DFT results

| crystal | case | functional | remark | result |
|---|---|---|---|---|
| a-SiOₓ (x = 1.5, Si44O66 model) | reaction Si-Si + H2 → Si-H + H-Si of one molecule with one Si-Si bond, representative site, Si–Si bond 2.34 Å, attacked Si bound to 2 O and 2 Si, leaving Si bound to 4 Si at 96°, 97° and 104° to the bond | r2SCAN on r2SCAN+rVV10 geometries | the same calculation in r2SCAN+rVV10 missed its lab check on reaction energies; the glass is a bond-switching model | reaction energy ΔE referenced to the isolated molecule and the bare glass, negative if favorable 0.59 eV |
| reaction of adsorbed AlH(CH3)2 with adsorbed CuCl to form adsorbed AlH(CH3)2Cl and an adsorbed copper atom on Al/Cu-terminated η2-CuAl(001), with cell axes ordered b < c < a | - | rev-vdW-DF2 | this method puts whole depositions too far uphill | reaction energy E_rxn, non-interacting separate adsorbates 0.25 eV |
| AlH(CH3)I* → AlH(CH3)* + I* step on the (101) face of Al/Cu-terminated θ-CuAl2 | - | rev-vdW-DF2 | this method puts whole depositions too far uphill | reaction energy E_rxn, non-interacting separate adsorbates -0.09 eV |
| the reaction HfH(Cp)* → HfH* + (Cp)* on Hf/N-terminated HfN(100) | - | optB88-vdW//rev-vdW-DF2 | this method puts whole depositions too far uphill | reaction energy E_rxn, non-interacting separate adsorbates 1.17 eV |